## LaAgOSe in P4/nmm, neutral H interstitial, 32-atom cell, from the pure elements
DFT (r2SCAN) results
formation energy: 2.29 eV

## La2RuZn3 in R-3m, rhombohedral, neutral Zn antisite on the La site (Zn_La), 24-atom cell, from the pure elements
DFT (r2SCAN) results
formation energy: 0.60 eV

## SrRuIrGa2 in I-4m2, tetragonal, neutral Ir antisite on the Ga site (Ir_Ga), 25-atom cell, from the pure elements
DFT-PBEsol results
formation energy: 1.55 eV

## Ti3TaCoAl5 in P4mm, tetragonal, neutral Al vacancy (V_Al) (site 5 of 5), 40-atom cell, from the pure elements
r2SCAN-L results
remark: doubtful: it includes the strain energy of another functional's geometry
formation energy: 3.05 eV

## Zr2Fe3Rh in P63/mmc, hexagonal, neutral Fe vacancy (V_Fe), 36-atom cell, from the pure elements
DFT (r2SCAN) results
remark: doubtful
formation energy: -1.18 eV

## Pb6Sn2Se3Te5 in Amm2, orthorhombic, neutral Te vacancy (V_Te) (site 4 of 4), 32-atom cell, from the pure elements
DFT (r2SCAN) results
formation energy: 2.17 eV

## Al4B3P3As4 in R3m, rhombohedral, neutral As vacancy (V_As) (site 3 of 4), 56-atom cell, from the pure elements
PET-OMat-S+D3(BJ) (machine-learned potential) results
formation energy: 1.89 eV

## ZrNbTe4 in P-3m1, trigonal, neutral interstitial H (H_i), 24-atom cell, from the pure elements
r2SCAN+D3(BJ) results
formation energy: 0.10 eV

## ZrPtSe2Te2 in P3m1, trigonal, neutral Zr antisite on the Pt site (Zr_Pt) (next to 3 Se and 3 Te), 36-atom cell, from the pure elements
hybrid DFT (HSE06) results
remark: doubtful: it includes the strain energy of another functional's geometry
formation energy: -1.27 eV

## MgZrGa2 in P4/mmm, tetragonal, neutral Ga vacancy (V_Ga), 32-atom cell, from the pure elements
DFT (r2SCAN) results
formation energy: 1.57 eV

## ScGa2AlN4 in Amm2, neutral Al vacancy, 32-atom cell, from the pure elements
r2SCAN+D3(BJ)-ATM results
formation energy: 9.12 eV

## Y6InTe5 in C2/m, monoclinic, neutral Y vacancy (V_Y) (site 1 of 2), 36-atom cell, from the pure elements
r2SCAN+SOC results
remark: doubtful: it includes the strain energy of another functional's geometry
formation energy: 1.23 eV

## Na2PbGeSe4 in Cm, monoclinic, neutral Na vacancy (V_Na), 32-atom cell, from the pure elements
PET-OMAD-S (machine-learned potential) results
formation energy: 2.10 eV

## Ta4Co3 in P6/mmm, neutral B interstitial, 28-atom cell, Co-rich
OFR2 results
remark: doubtful: it includes the strain energy of another functional's geometry
formation energy: 0.23 eV

## Cu2MnSiS4 in I-42m, tetragonal, neutral Cu antisite on the Si site (Cu_Si), 32-atom cell, from the pure elements
hybrid DFT (HSE06) results
remark: doubtful: it includes the strain energy of another functional's geometry
formation energy: 3.53 eV

## Ca3La3Pd4 in C2, monoclinic, neutral La vacancy (V_La) (site 1 of 2), 30-atom cell, from the pure elements
r2SCAN+SOC results
remark: doubtful: it includes the strain energy of another functional's geometry
formation energy: 2.40 eV

## Pt7Ag5 in P2/m, neutral Pt vacancy (next to 7 Ag and 5 Pt), 24-atom cell, Pt-rich
hybrid DFT (HSE06) results
remark: doubtful: it includes the strain energy of another functional's geometry
formation energy: 0.89 eV

## Cd2SSe in Pm, neutral Li interstitial, 24-atom cell, from the pure elements
DFT (r2SCAN) results
formation energy: -0.28 eV

## CaPdPtGe2 in I-4m2, tetragonal, neutral Pt vacancy (V_Pt), 25-atom cell, from the pure elements
SOGGA results
remark: doubtful: it includes the strain energy of another functional's geometry
formation energy: 1.45 eV

## ordered In0.5Al0.5I2 in P21/m, monoclinic, neutral In interstitial (In_i), 24-atom cell, from the pure elements
DFT (LDA) results
remark: doubtful: it includes the strain energy of another functional's geometry
formation energy: 1.18 eV

## MgSc3Pt2 in Pmc21, orthorhombic, neutral Mg antisite on the Pt site (Mg_Pt) (next to 4 Mg and 5 Sc), 24-atom cell, from the pure elements
DFT (r2SCAN) results
formation energy: 3.62 eV

## Y2Pt5Si2 in P4/mmm, tetragonal, neutral Si vacancy (V_Si), 36-atom cell, from the pure elements
r2SCAN+SOC results
remark: doubtful: it includes the strain energy of another functional's geometry
formation energy: 2.29 eV

## ordered PbS0.75Se0.25 in Pmmm, orthorhombic, neutral Pb interstitial (Pb_i), 32-atom cell, from the pure elements
hybrid DFT (HSE06) results
remark: doubtful: it includes the strain energy of another functional's geometry
formation energy: 2.95 eV

## Zr4CO in Pnc2, orthorhombic, neutral Zr interstitial (Zr_i), 24-atom cell, from the pure elements
DFT (r2SCAN) results
formation energy: 5.13 eV

## Ti3Fe8Pt in P3m1, trigonal, neutral Ti vacancy (V_Ti) (next to 12 Fe, 3 Pt and 1 Ti), 36-atom cell, from the pure elements
r2SCAN+rVV10 results
remark: doubtful: it includes the strain energy of another functional's geometry
formation energy: 3.77 eV

## NbPd14Zn in P4/mmm, tetragonal, neutral Pd vacancy (V_Pd) (site 4 of 5), 32-atom cell, from the pure elements
hybrid DFT (HSE06) results
remark: doubtful: it includes the strain energy of another functional's geometry
formation energy: 1.22 eV

## MgPd3P in P-1, triclinic, neutral P antisite on the Pd site (P_Pd) (site 1 of 3), 30-atom cell, from the pure elements
DFT (r2SCAN) results
formation energy: 1.49 eV

## CaLaRh2 in P4/mmm, tetragonal, neutral La vacancy (V_La), 32-atom cell, from the pure elements
r2SCAN+SOC results
remark: doubtful: it includes the strain energy of another functional's geometry
formation energy: 3.91 eV

## LaRhC2 in P41, neutral Rh interstitial, 32-atom cell, from the pure elements
hybrid DFT (HSE06) results
remark: doubtful: it includes the strain energy of another functional's geometry
formation energy: 1.40 eV

## Nb3CN2 in Immm, orthorhombic, neutral C antisite on the N site (C_N), 30-atom cell, from the pure elements
PET-OMat-S (machine-learned potential) results
formation energy: 0.81 eV

## ZrTi3Au4 in P4mm, neutral O interstitial, 32-atom cell, from the pure elements
BEEF-vdW results
remark: doubtful: it includes the strain energy of another functional's geometry
formation energy: -4.17 eV

## SrHOI in C2/m, monoclinic, neutral H vacancy (V_H), 32-atom cell, from the pure elements
DFT-PBEsol results
formation energy: 3.02 eV